DFT results

Compound & Space group & Case & Functional & Remark & Surface energy [J/m²] \\
\hline
trigonal CuNiCo4 & P3m1, #156 & (11-20)-oriented surface, thickness t = 6.1 Å & DFT (PBEsol) & - & 2.76 \\
monoclinic K2HOBr & P21/m, #11 & (0 1 0)-oriented surface, thickness t = 4.2 Å & DFT-LDA & doubtful: it includes the strain energy of another functional's geometry & 0.30 \\
monoclinic TiMn2Se4 & Cm, #8 & (0 1 0)-oriented surface, thickness t = 5.2 Å & DFT (PBEsol) & - & 0.71 \\
monoclinic Pd2AsTe & P21/c, #14 & (0 1 0)-oriented surface, thickness t = 12.9 Å & hybrid DFT (HSE06) & doubtful: it includes the strain energy of another functional's geometry & 0.71 \\
trigonal In2Pd2Sc & P-3m1, #164 & (0001)-oriented surface, thickness t = 16.4 Å & PET-OMAD-S (machine-learned potential) & - & 1.11 \\
hexagonal GaCu3Ca2 & P63/mmc, #194 & (10-10)-oriented surface, thickness t = 13.8 Å & hybrid DFT (HSE06) & doubtful: it includes the strain energy of another functional's geometry & 0.69 \\
tetragonal NiTbSb2 & P4/nmm, #129 & (1 0 0)-oriented surface, thickness t = 4.3 Å & PBEsol+SOC & - & 0.96 \\
orthorhombic SnAg2Se3 & Imm2, #44 & (0 1 0)-oriented surface, thickness t = 6.3 Å & DFT (r2SCAN) & - & 0.22 \\
tetragonal Hf4GeSi & P4/mcc, #124 & (1 0 1)-oriented surface, thickness t = 4.1 Å & DFT (r2SCAN) & - & 2.18 \\
tetragonal GaPd2BaSb & P4/nmm, #129 & (1 0 0)-oriented surface, thickness t = 9.3 Å & DFT-LDA & doubtful: it includes the strain energy of another functional's geometry & 1.01 \\
LaIr2Al2 & P4/nmm & (100) surface, 12.8 Å film & r2SCAN+D3(BJ) & - & 1.94 \\
monoclinic Bi3AsS3 & P21/m, #11 & (0 1 0)-oriented surface, thickness t = 8.2 Å & DFT (PBEsol) & - & 0.35 \\
rutile vanadium dioxide & P42/mnm, #136 & (1 1 0)-oriented surface, thickness t = 6.4 Å & DFT (r2SCAN) & - & 0.30 \\
orthorhombic SnPb2S3 & Pmmn, #59 & (0 1 0)-oriented surface, thickness t = 6.2 Å & MACE-MPA-0 (machine-learned potential) & - & 0.38 \\
orthorhombic AlInAsSb & Pmn21, #31 & (1 1 0)-oriented surface, thickness t = 11.2 Å & PET-OMAD-S (machine-learned potential) & - & 0.49 \\
orthorhombic In2RhLa & Cmcm, #63 & (0 0 1)-oriented surface, thickness t = 7.9 Å & MACE-MPA-0 (machine-learned potential) & - & 0.95 \\
orthorhombic VIn2O5 & Cmcm, #63 & (0 0 1)-oriented surface, thickness t = 15.4 Å & SevenNet-0 (machine-learned potential) & - & 0.73 \\
FeZn2 & I41/amd & (001) surface, 21.8 Å film & DFT (r2SCAN) & - & 1.90 \\
Ni2CuSb & Fm-3m & (110) surface, 6.3 Å film & DFT (r2SCAN) & - & 1.13 \\
Mg2LaPt2 & I4/mmm & (100) surface, 10.2 Å film & DFT (PBEsol) & - & 1.16 \\
rhombohedral HgBeS2 & R3m, #160 & (11-20)-oriented surface, thickness t = 7.5 Å & DFT (r2SCAN) & - & 0.15 \\
TiGeO4 & C2/m & (110) surface, 7.0 Å film & rigid-ion Morse (force field) & - & 1.43 \\
hexagonal AuHf4GeN2 & P-6m2, #187 & (11-20)-oriented surface, thickness t = 4.8 Å & DFT-LDA & doubtful: it includes the strain energy of another functional's geometry & 2.30 \\
SrH2PbO2Br2 & Cm & (010) surface, 6.0 Å film & DFT (r2SCAN) & - & 0.49 \\